Simulation summary

compound & symmetry & theory & elongation of the equilibrium crystal shape & ECS flatness & area fraction of the dominant facet family in the Wulff shape [%] & area-weighted mean surface energy from the Wulff construction [J m-2] & energy of formation for a particle 5 nanometres in size [eV per atom] & Wulff crystal sphericity \\
\hline
PuNbO4 & C2/c & r²SCAN & 1.15 & 1.361 & 27 & 0.94 & -3.166 & 0.91 \\